DFT results

compound & system & method & calculated electronic band gap [eV] \\
\hline
MoS2 & 2D sheet & DFT-PBE & 1.67 \\